Simulation summary

Within r²SCAN+D3(BJ)-ATM, the LiAuH₂ (112̄0) surface in R3̄m, no. 166 (thickness t = 11.0 Å) is found to have a VBM depth below vacuum of 4.8 eV.
the In₃Al₂PSb₄ (010) surface in Cm, no. 8 (thickness t = 4.4 Å) was studied in HSE06 hybrid DFT, where its VBM depth below vacuum equals 5.4 eV.
The (11-20) surface of YInSe2 in R3m (8.1 Å film) was studied in r²SCAN+SOC, where its VBM depth below vacuum equals 4.7 eV.
Within HISS+SOC, the (001) surface of Lu₂Te₃ (lutetium sesquitelluride) in Fddd, no. 70 (thickness t = 12.6 Å) is found to have a VBM depth below vacuum of 5.4 eV.
The (110) surface of SnSi2Ge3 in C2/m (7.9 Å film, hydrogen-capped) was studied in DFT-LDA, where its VBM depth below vacuum equals 4.4 eV.
Within r2SCAN meta-GGA, the TlCuHfS₃ (110) surface in Cmcm, no. 63 (thickness t = 7.1 Å) is found to have a VBM depth below vacuum of 5.2 eV.
the Na₂TiTeO₆ (112̄0) surface in R3̄, no. 148 (thickness t = 8.1 Å) was studied in r2SCAN meta-GGA, where its VBM depth below vacuum equals 7.0 eV.
Within GGA-PBEsol, the Zn₂OS (110) surface in I4̄2d, no. 122 (thickness t = 3.5 Å) is found to have a VBM depth below vacuum of 6.2 eV.